DFT results

Calculations on MnIn5Br8 (R3m) with r²SCAN+U+rVV10 yield a density-of-states mass of conduction electrons of 0.41 m₀, an effective density of states at the conduction band edge at 300 K of 6.5e+18 per cm³, a ΔE to next CB (same spin) of 2.06 eV, an energy of the opposite-spin conduction band minimum above the CBM of 1.91 eV, a valence-band hole effective mass of 5.8 m₀ and a hole density-of-states effective mass of 6.6 m₀.
Calculations on PbGdCuS3 (Cmcm) with r2SCAN yield a density-of-states mass of conduction electrons of 4.4 m₀, an effective density of states at the conduction band edge at 300 K of 2.3e+20 per cm³, a ΔE to next CB (same spin) of 0.00 eV, a valence-band hole effective mass of 2.1 m₀, a hole density-of-states effective mass of 3.1 m₀ and a NV (300 K) of 1.3e+20 per cm³.
With r²SCAN+rVV10, we obtain for Na5InBr6 (C2/m) a density-of-states mass of conduction electrons of 1.2 m₀, an effective density of states at the conduction band edge at 300 K of 3.4e+19 per cm³, an E_CB2 − E_CB1 of 0.66 eV, a valence-band hole effective mass of 2.6 m₀, a hole density-of-states effective mass of 5.9 m₀ and a NV (300 K) of 3.6e+20 per cm³.
With r2SCAN, we obtain for SrTaF7 (P2_1/m) a density-of-states mass of conduction electrons of 19 m₀, an effective density of states at the conduction band edge at 300 K of 2.1e+21 per cm³, an E_CB2 − E_CB1 of 0.00 eV, a valence-band hole effective mass of 5.8 m₀, a hole density-of-states effective mass of 5.7 m₀ and a NV (300 K) of 3.4e+20 per cm³.
With r2SCAN, we obtain for LiSr4Si4N8F (P4nc) a density-of-states mass of conduction electrons of 0.77 m₀, an effective density of states at the conduction band edge at 300 K of 1.7e+19 per cm³, an E_CB2 − E_CB1 of 0.11 eV, a valence-band hole effective mass of 1.1 m₀, a hole density-of-states effective mass of 3.2 m₀ and a NV (300 K) of 1.4e+20 per cm³.
With r2SCAN, we obtain for MgTaNbO6 (P-31c) a density-of-states mass of conduction electrons of 4.8 m₀, an effective density of states at the conduction band edge at 300 K of 2.7e+20 per cm³, an E_CB2 − E_CB1 of 0.00 eV, a valence-band hole effective mass of 2.0 m₀, a hole density-of-states effective mass of 5.9 m₀ and a NV (300 K) of 3.6e+20 per cm³.
Calculations on Cr(SH)S (Pnma) with r2SCAN yield a density-of-states mass of conduction electrons of 0.33 m₀, an effective density of states at the conduction band edge at 300 K of 4.7e+18 per cm³, a ΔE to next CB (same spin) of 0.75 eV, an energy of the opposite-spin conduction band minimum above the CBM of 0.53 eV, a valence-band hole effective mass of 1.1 m₀ and a hole density-of-states effective mass of 1.1 m₀.
With r2SCAN, we obtain for VOF3 (P4_1) a density-of-states mass of conduction electrons of 45 m₀, an effective density of states at the conduction band edge at 300 K of 7.5e+21 per cm³, an E_CB2 − E_CB1 of 0.00 eV, a valence-band hole effective mass of 7.5 m₀, a hole density-of-states effective mass of 6.4 m₀ and a NV (300 K) of 4e+20 per cm³.
Calculations on Cs2PO3F (Pnma) with r2SCAN yield a density-of-states mass of conduction electrons of 0.46 m₀, an effective density of states at the conduction band edge at 300 K of 7.7e+18 per cm³, an E_CB2 − E_CB1 of 1.00 eV, a valence-band hole effective mass of 13 m₀, a hole density-of-states effective mass of 11 m₀ and a NV (300 K) of 8.9e+20 per cm³.
Calculations on C12H12Cl2N2Zn (P2_1/m) with r²SCAN+rVV10 yield a density-of-states mass of conduction electrons of 11 m₀, an effective density of states at the conduction band edge at 300 K of 9.1e+20 per cm³, an E_CB2 − E_CB1 of 0.00 eV, a valence-band hole effective mass of 3.6 m₀, a hole density-of-states effective mass of 4.6 m₀ and a NV (300 K) of 2.5e+20 per cm³.
Calculations on Li2HfCl6 (P-31c) with r²SCAN+rVV10 yield a density-of-states mass of conduction electrons of 12 m₀, an effective density of states at the conduction band edge at 300 K of 1e+21 per cm³, an E_CB2 − E_CB1 of 0.00 eV, a valence-band hole effective mass of 1.7 m₀, a hole density-of-states effective mass of 3.5 m₀ and a NV (300 K) of 1.7e+20 per cm³.
With r2SCAN, we obtain for FeN (F-43m) a density-of-states mass of conduction electrons of 0.94 m₀, an effective density of states at the conduction band edge at 300 K of 2.3e+19 per cm³, a ΔE to next CB (same spin) of 0.77 eV, a valence-band hole effective mass of 0.68 m₀, a hole density-of-states effective mass of 1.7 m₀ and a NV (300 K) of 5.5e+19 per cm³.